Task: estimate the rev-vdW-DF2 result for rhombohedral CsRb2Au3SbAs [R3m, no. 160] (remark: doubtful: it includes the strain energy of another functional's geometry).
Answer: mixing enthalpy with respect to R-3m CsRb2Au3As2 and R-3m CsRb2Au3Sb2 2.910 meV per atom

Q: What does r2SCAN+D3(BJ) give for the (010) face of orthorhombic Ga (elemental gallium) [Cmcm, no. 63] (4.0 Å slab)?
A: The work function Φ is 4.61 eV.
Measurements on Ga (Cmce) find a work function of 4.28 eV (clean surface in vacuum).

Task: estimate the PET-OMAD-S (machine-learned potential) result for trigonal BaSrPt2Ga2 [P-3m1, no. 164].
Answer: frequency of the lowest Γ-point optical mode (negative values denote imaginary frequencies) 46.19 cm⁻¹

Task: estimate the OFR2 result for a neutral C interstitial (C_i) in hexagonal ScAg3Al2 [P6_3/mmc, no. 194] (36 atoms/cell).
Answer: density of states N(E) averaged over approximately EF ± 0.4 eV 0.379 states/eV per atom

Q: What does MACE-MPA-0 (machine-learned potential) give for the (100) surface of PtNi4Cu4 [I4/mmm] (11.4 Å film)?
A: The specific surface energy is 1.98 J/m2.

Task: estimate the PBEsol result for a (100)-oriented film of MnCo4Ni4 (≈11-Å-thick layer with the outermost Ni substituted by Fe, indices in the ordered crystal's lattice basis).
Answer: density of states N(E) averaged over approximately EF ± 0.2 eV 1.274 states/eV per atom, spin polarization near EF -46.00 % and largest local magnetic moment (spin contribution) 2.926 μ_B

Q: What does r2SCAN+rVV10 give for orthorhombic CoNi2 [Immm, no. 71]?
A: The density of states N(E) averaged over approximately EF ± 0.4 eV is 0.897 states/eV per atom, the spin polarization near EF is -69.54 % and the largest local magnetic moment (spin contribution) is 2.023 μ_B.

Q: What does PBEsol give for Re replacing W (ReW) (site 5 of 5) in monoclinic W5MoIr5Cu [Pm, no. 6] (1 in every 10 substituted)?
A: The energy of substitution is -0.07 eV.

Task: estimate the HSE06 result for orthorhombic MgSc5Cu6 [Immm, no. 71].
Answer: density of states N(E) averaged over approximately EF ± 0.4 eV 0.531 states/eV per atom

Q: What does r²SCAN give for tetragonal FePd2Au [P4/mmm, no. 123] (remark: doubtful: it relaxed to a cell whose proportions differ from the given one's by over 8%; without LO-TO splitting)?
A: The top zone-centre optical mode is 234 cm⁻¹.

Task: estimate the r²SCAN result for Si replacing Ga (SiGa) in tetragonal Mg4Au3Ga [P4/mmm, no. 123] (1 in every 4 substituted) (remark: doubtful).
Answer: energy of substitution 0.82 eV

Task: estimate the HSE06 result for As replacing S (AsS) (site 2 of 3) in a sheet of WMoS3Se (5.56% As-doped) (remark: doubtful).
Answer: work function Φ 5.87 eV

Q: What does HSEsol give for a neutral H interstitial in HfCuGaAl [Pmmm] (32-atom cell)?
A: The density of states N(E) averaged over approximately EF ± 0.4 eV is 0.242 states/eV per atom.

Q: What does HISS give for the (101) surface of Zr4CoAg [P4/mcc] (8.3 Å film)?
A: The work function Φ is 3.40 eV.

Q: What does r²SCAN give for the (101) surface of Zr5Te4 [I4/m] (3.6 Å film)?
A: The specific surface energy is 1.06 J/m2.

Q: What does PBEsol give for a neutral Cu-site vacancy (VCu) (site 1 of 5) in orthorhombic Co2NiCu5 [Pmm2, no. 25] (32 atoms/cell)?
A: The average outward relaxation of the first-neighbor shell around the defect is -0.032 Å and the largest displacement magnitude among host-lattice atoms is 0.049 Å.

Q: What does PBEsol give for the (110) face of cubic FeRhCoGa [F-43m, no. 216] (4.1 Å slab)?
A: The work function Φ is 4.79 eV.

Task: estimate the r²SCAN result for P replacing Te (PTe) in monoclinic Cd4S3Te [Cm, no. 8] (1 in every 4 substituted).
Answer: lattice constant a 15.83 Å, cell length b 4.154 Å, unit-cell edge length c 7.446 Å, mean dopant–neighbour distance over the 4 closest atoms 2.502 Å and volume change per atom -2.287 %

Q: What does HSE06 give for the (100) face of tetragonal ZrSnO4 [I-4m2, no. 119] (7.9 Å slab)?
A: The ionisation energy is 7.95 eV.

Q: What does r²SCAN give for Cl substituting for P (next to 4 Hf and 2 Sc) in Sc3Hf5P8 [R-3m] (12.5% Cl)?
A: The density of states N(E) averaged over approximately EF ± 0.4 eV is 0.303 states/eV per atom.

Q: What does MACE-MPA-0 (machine-learned potential) give for monoclinic CoNiCu5 [C2/c, no. 15]?
A: The isotropic shear modulus μ (Hill approximation) is 57.74 GPa, the Young's modulus (Voigt–Reuss–Hill average) is 152.9 GPa, the highest zone-center phonon frequency of the computed cell is 248.0 cm⁻¹, the mixing enthalpy with respect to Immm Co2Cu5 and Immm Ni2Cu5 is 11.32 meV per atom, the νH is 0.324 and the longitudinal acoustic velocity (polycrystalline average) is 5.008 km s⁻¹.

Task: estimate the HSE06 result for Nb replacing Si (NbSi) in monoclinic distrontium silicate (1 in every 4 substituted) (remark: doubtful).
Answer: largest local magnetic moment (spin contribution) 0.320 μ_B

Task: estimate the HSE06 result for the (10-10) face of trigonal MgYNi2Si2 [P-3m1, no. 164] (10.5 Å slab).
Answer: calculated electronic band gap 0.00 eV

Task: estimate the HSE06 result for monoclinic AgSi2As3 [Cc, no. 9].
Answer: calculated electronic band gap 0.51 eV

Q: What does AM05 give for orthorhombic VS (vanadium(II) sulfide) [Pnma, no. 62]?
A: The density of states N(E) averaged over approximately EF ± 0.4 eV is 0.892 states/eV per atom.

Task: estimate the HSE06 result for the (11-20) face of trigonal In2GaNSb2 [P3m1, no. 156] (4.1 Å slab).
Answer: calculated electronic band gap 2.09 eV

Q: What does r2SCAN+SOC give for the (11-20) face of rhombohedral LaIrAs2 [R-3m, no. 166] (8.1 Å slab)?
A: The work function Φ is 3.84 eV.

Q: What does r²SCAN give for Sb substituting for Sn (next to 3 Ge and 1 Si) in Si2GeSn [P3m1] (1 in 12)?
A: The calculated occupied-unoccupied gap is 0.000 eV.

Q: What does HISS give for the (010) face of orthorhombic Hg3STe2 [Cmc2_1, no. 36] (7.7 Å slab)?
A: The calculated minimum direct band gap is 1.667 eV.

Q: What does r²SCAN give for Al replacing Ge (AlGe) in hexagonal PdPtGe [P6_3mc, no. 186] (1 in every 12 substituted)?
A: The lattice constant a is 4.088 Å, the unit-cell edge length c is 6.611 Å, the mean dopant–neighbour distance over the 7 closest atoms is 2.537 Å and the volume change per atom is -0.184 %.

Q: What does PBEsol give for the (11-20) face of rhombohedral CoNi2Cu5 [R3m, no. 160] (5.0 Å slab)?
A: The density of states N(E) averaged over approximately EF ± 0.2 eV is 0.880 states/eV per atom, the spin polarization near EF is -50.58 % and the largest local magnetic moment (spin contribution) is 1.872 μ_B.

Task: estimate the PBEsol result for a neutral Cu vacancy (12-fold site) in AuCu2 [P63/mmc] (36-atom cell, Cu-rich).
Answer: formation energy 0.53 eV